crystal, symmetry, theory, mean high-frequency relative permittivity, zero-frequency electronic refractive index (directional average)
monoclinic ordered BaMgTe1.5Se0.5, Pm, DFT-PBEsol, 7.585, 2.754